LAK on r2SCAN geometries gives an O atom (neighbours Zn at 1.96 Å (which has 3 O), Zn at 2.01 Å (4 O), In at 2.21 Å (5 O), In at 2.23 Å (5 O); 3.14 Å from the defect) at an O vacancy with one H 3.5 Å away (charge 0; as H on metal; the missing O was bonded to 1 Ga and 3 Zn; the metals nearest to the vacant site are Zn at 1.6 Å, Zn at 2.0 Å, Zn at 2.0 Å, Zn at 2.2 Å and Zn at 3.2 Å) in amorphous In-Ga-Zn-O (In:Ga:Zn = 2:1:3) (remark: a learned potential made the glass; this form is never the stable one in HSE06) a l = 0 component of the spin population in the atom's PAW augmentation sphere of 0.005 electrons and a n_p↑ − n_p↓ within the atomic PAW sphere of 0.049 electrons. RPBE predicts that a single gold adatom at an A-type step, with its square microfacet, on Ru(0001) has an energy at the lower step edge relative to the terrace of -0.597 eV. HSE06 ΔSCF on r2SCAN+rVV10 geometries predicts that a surface O atom (bonded to H and Si, and to Zr of the adsorbate; level with the adsorbate-free surface's top heavy atom) beside reacted Zr(OiPr)4 (turned into C12H29O4Zr (with H from the slab, on O)) on (101) face of alpha-cristobalite SiO₂ carrying 4.9 hydroxyls per square nanometre as single silanols (θ = 0.61 nm⁻²) (remark: its lab check passed, but had no case like this; other products may be lower) has a binding energy E_b of the oxygen 1s level with respect to the vacuum level of the surface without adsorbates (calibrated to one measured line) of 538.89 eV and an O 1s core-level shift with respect to the substrate line of 0.93 eV. binary-encounter-Bethe (BEB) theory on Hartree-Fock orbitals with an ωB97M-V threshold gives gaseous PMe2 (name: dimethylphosphorus) (remark: this method missed its lab check) a maximum total electron ionization cross section σ_max of 9.75 Å². DD-PBE0 predicts that chlorine substituting for oxygen in amorphous indium gallium zinc oxide (In:Ga:Zn = 2:3:1) (site-averaged) (remark: a learned potential made the glass; not checked against measurements; some of its traps are shallow in r2SCAN, and may ionise in a larger cell) has a trap depth E_c − E_t (−1/+1) of -0.13 eV. r2SCAN gives a gold interstitial defect in α-quartz germanium oxide an Au–O nearest-neighbour bond length for charge +3 of 1.97 Å, an Au–O nearest-neighbour bond length for charge +1 of 2.05 Å and an Au–Ge nearest-neighbour bond length for charge -1 of 2.32 Å. HSE06 ΔSCF on r2SCAN+rVV10 geometries predicts that a C atom (in C3H7AlO; bonded to 3 H and C; one of 2 alike) of the adsorbed product of the step O-H* + O-AlMe(OiPr)* → (O)2Al(OiPr)* + CH4 (earlier: AlMe2(OiPr) monomer binds at O-H and loses Me as CH4) on hydroxylated monoclinic HfO2(-111), with 2.3 terminal OH and 2.3 bridging OH per nm² (coverage 0.76 per nm²) (remark: its lab check passed, but had no case like this; the product may have lower forms) has a binding energy E_b of the carbon 1s level with respect to the vacuum level of the surface without adsorbates (calibrated to one measured line) of 289.81 eV. r2SCAN on r2SCAN+rVV10 geometries predicts that a surface O atom (bonded to O and 5 La; 3.5 Å below the adsorbate-free surface's top heavy atom) beside reacted F2 (split into 2 × F (on La)) on hydroxylated h-La₂O₃(0001) with 10.0 OH nm⁻² (θ = 0.83 nm⁻²) (remark: one of several forms of this termination; the surface is metastable, as it has a lower form; other products may be lower; a little less sure, as it converged slowly) has an atoms-in-molecules (AIM) charge on O with the core vacancy present and its charge counted of -0.45 e. RPBE//rev-vdW-DF2 gives the reaction CoCp(CO)2(g) + 12 H2O(g) → Co(s) + 7 CO2(g) + 29/2 H2(g) (remark: this method missed its lab check, putting depositions too far uphill) an electronic energy change of the reaction, ΔE of 3.68 eV, a reaction free energy at 200 °C with each gas at 1 bar of -2.91 eV, a reaction free energy at 300 °C with each gas at 1 bar of -3.76 eV and a reaction free energy at 400 °C with each gas at 1 bar of -4.65 eV. r2SCAN gives ZnO (space group P63mc) doped with 2.6×10²¹ cm⁻³ P (6.25% of the Zn sublattice) (periodic array of neutral dopants, undoped r2SCAN lattice, site symmetry m, no SOC) (remark: not checked against measurements) a v_doped/v_undoped (band velocity at the Fermi surface, supercell folding corrected) of 0.88, a Bloch character of the unfolded band at the Fermi energy of 71 %, a P-derived fraction of the band at the Fermi level E_F of 4.1 % and a percentage contribution of the replaced atom to the undoped band at the Fermi level of 2.6 %. HSE06 on r2SCAN geometries gives a Ga atom (bonded to 4 O; 3.72 Å from the defect) at an O vacancy holding one H (charge -1; as H on metal; the missing O was bonded to 2 In and 2 Ga; nearest metals In at 1.8 Å, Ga at 2.0 Å, In at 2.1 Å, Ga at 2.5 Å and Ga at 3.7 Å) in amorphous In-Ga oxide (In:Ga = 1:2) (remark: such values missed their lab check; a learned potential made the glass; metals trap two of the electrons, and in HSE06 such forms are almost never as stable as charge +1) a quadrupole interaction constant C_Q of the ⁷¹Ga nucleus of -17.6 MHz. r2SCAN+rVV10 predicts that a free-standing (001) slab of polar orthorhombic (Pca21) ZrO₂ with 6 cation layers (P along [001], 1×2 supercell, 2 each of OH⁻ on the (+) polar surface and H⁺ on the (−) polar surface, Zr-site doping with 1 Mg plus 1 O vacancy per 53 Å² supercell, Mg in cation layer 1 counted from the (+) surface) (remark: not checked against measurements; the doped film is only metastable; includes a lasting rearrangement of the host; sensitive to the arrangement of H; the k-mesh can miss a band edge) has an ionization potential (IP) on the positive-polarization side of 6.15 eV, an ionization energy of the negative polar surface of 5.47 eV, a depth of the conduction band minimum below the vacuum level of the positive polar face of 2.61 eV, an EA of the negatively polarized surface of 1.92 eV and a computed band-gap energy (counting any surface states) of 3.55 eV. rev-vdW-DF2 gives an ordered monolayer of the alkyne C6H10 (R-C≡CH → RCC* + ½ H2, R = butyl) on bare (111)-oriented iridium surface (coverage 4.49 molecules nm⁻², 2 per surface cell) (remark: not checked against measurements) a work function of the bare surface of 5.79 eV. r2SCAN gives an O atom (bonded to 3 Ga; 2.79 Å from the defect) at an O vacancy (charge 0; the missing O was bonded to 2 Ga and 1 Zn; nearest metals Ga at 1.6 Å, Ga at 1.6 Å, Zn at 2.3 Å, Ga at 2.9 Å and Ga at 3.2 Å) in amorphous Ga-Zn oxide (Ga:Zn = 5:1) (remark: not checked against measurements; a learned potential made the glass; with the core hole its sign may differ) an initial-state chemical shift of the O 1s binding energy from its mean in the defect-free film of 0.17 eV and an initial-state O 1s core-level binding energy shift relative to the same atom in the defect-free structure of -0.10 eV. HSE06 predicts that C on P's site next to C on P's site in zinc-blende InP (space group F-43m) (charge +1, spin 1/2, about Cs symmetry, nucleus: P with 4 In at 2.54 to 2.61 Å, 4.88 Å from the atom with the most spin, mean of 2 alike) (remark: this charge is never the stable one; the isotropic part lacks core polarization) has a ³¹P Fermi contact hyperfine constant of 83.9 MHz and a ³¹P anisotropic hyperfine coupling constant b (A∥ = a + 2b) of 8.84 MHz. transition-state theory on PBE0-D3(BJ) on r2SCAN+rVV10 geometries predicts that one H2O molecule in non-crystalline TiSi₂O₆ (remark: not checked against measurements; a learned potential made the glass; uncertain by an order of magnitude or more; a real film may be far more permeable; in some cells one of the path's saddles is unconfirmed, so the barrier may be too low, or a lower path may be missing) has a common logarithm of the infinite-dilution permeability in mol m⁻¹ s⁻¹ Pa⁻¹ at T = 200 °C (median of 5 supercells) of -18.7, a common logarithm of the infinite-dilution permeability in mol m⁻¹ s⁻¹ Pa⁻¹ at T = 400 °C (median of 5 supercells) of -17.8 and a common logarithm of the infinite-dilution permeability in mol m⁻¹ s⁻¹ Pa⁻¹ at T = 900 °C (median of 5 supercells) of -16.8. r2SCAN gives a Zn atom (bonded to 4 O; 3.22 Å from the defect) at an O vacancy (charge 0; the missing O was bonded to 1 Ga and 3 Zn; nearest metals Zn at 1.5 Å, Zn at 1.6 Å, Zn at 1.6 Å, Ga at 2.6 Å and Zn at 3.2 Å) in amorphous gallium zinc oxide with an atomic Ga:Zn ratio of 1:5 (remark: such values missed their lab check; a learned potential made the glass) a ⁶⁷Zn C_Q of 38.6 MHz and a quadrupolar asymmetry parameter η_Q of 0.71. r2SCAN gives B on Ga's site next to interstitial Li in wurtzite GaN (space group P63mc) (charge +1, Cs symmetry, local vibrational mode: the highest of 9) a Δω_harm (⁷Li → ⁶Li at the defect) of 2.6 cm^-1, an isotopic shift Δν in the harmonic approximation (¹⁰B relative to ¹¹B at the B atom of the defect) of 27.2 cm^-1 and a ν_harm(¹⁵N) − ν_harm(¹⁴N) for substitution of one N at a distance of 1.58 Å from the defect B of -3.9 cm^-1. r2SCAN predicts that an O atom (bonded to 2 In and 1 Ga; 2.91 Å from the defect) at an O vacancy (charge 0; the missing O was bonded to 1 In and 2 Ga; nearest metals In at 1.6 Å, Ga at 1.7 Å, Ga at 2.2 Å, Zn at 3.4 Å and Zn at 3.5 Å) in amorphous In-Ga-Zn-O (In:Ga:Zn = 2:1:1) (remark: not checked against measurements; a learned potential made the glass; with the core hole its sign may differ) has an initial-state chemical shift of the O 1s binding energy from its mean in the defect-free film of 0.05 eV and an initial-state O 1s core-level binding energy shift relative to the same atom in the defect-free structure of 0.13 eV. PBEsol gives diffusion of the pair of substitutional Cl and a vacancy on Al sites along the coincidence interface of Al3Sc(111) with Si-terminated 3C-SiC(111) (matched at 4:13 surface cells, rotated by 13.9°, SiC strained by 4.1% and 4.1%) (remark: the same calculation in r2SCAN missed its lab check; an idealized interface; a lower path may exist) a migration energy along [101̄] of 2.19 eV, a migration energy along [1̄21̄] of 2.19 eV, a lowest activation energy for migration along the boundary minus that in the bulk of 0.68 eV and a migration barrier in the easiest direction minus the bulk's, plus the segregation energy of -1.09 eV. DD-PBE0 predicts that H interstitial in amorphous In-Ga-Zn-O (In:Ga:Zn = 1:3:2) (168-atom cell, configuration 2, Fermi energy at the conduction band edge, ½H₂ reference) (remark: a learned potential made the glass; not checked against measurements) has a formation energy E_f at the most favorable site for charge -1, with the -1 state restricted to the hydride of 0.06 eV. LAK on r2SCAN geometries predicts that a Ga atom (with a share of the trapped electrons; neighbours O at 1.89, 1.94 and 1.95 Å; nearest metal Ga at 2.60 Å; 2.54 Å from the defect) at interstitial H (charge -1; as a hydroxyl; nearest metals Ga at 2.4 Å, Ga at 2.4 Å, Ga at 2.5 Å, In at 2.6 Å and Ga at 2.8 Å) in amorphous In-Ga-Zn-O (In:Ga:Zn = 1:4:1) (remark: such values missed their lab check; a learned potential made the glass; metals trap two of the electrons, and in HSE06 such forms are almost never as stable as charge +1; includes a lasting rearrangement of the glass) has a quadrupole interaction constant C_Q of the ⁷¹Ga nucleus of 34.8 MHz and a quadrupolar asymmetry parameter η_Q of 0.47. DD-PBE0 on HSE06 geometries predicts that S on Si's site next to interstitial H in diamond cubic Si (space group Fd-3m) (charge 0, spin 1/2, about C3v symmetry, nucleus: Si with 1 S at 2.33 Å and 3 Si at 2.34 to 2.35 Å, with the most spin, mean of 3 alike) (remark: the cell is far too small for this state) has a local spin population from Voronoi analysis of 0.080 electrons. HSE06 gives a scandium-on-aluminum substitution paired with an yttrium-on-aluminum substitution in AlN (aluminum nitride) (charge -1, spin 1/2, about C1 symmetry, nucleus: Sc with 4 N at 2.04 to 2.11 Å, part of the defect and with the most spin) (remark: not checked against measurements; the sign means little, as η is near 1) a scandium-45 quadrupole coupling constant (QCC) of -16.7 MHz and an electric field gradient asymmetry parameter of 0.98.